Calculated properties

monoclinic CoNi<sub>4</sub>Cu<sub>3</sub> (#10), V<sub>Cu</sub><sup>0</sup> (next to 2 Co, 3 Cu and 7 Ni), calculated in a cell of 32 atoms
functional: HSE06
remark: doubtful: the cells may be in different spin or electronic states, so their differences needn't come from the stated change
spin polarization near E<sub>F</sub>: -6.23 %
M<sub>tot</sub> per cell: 20.71 Bohr magnetons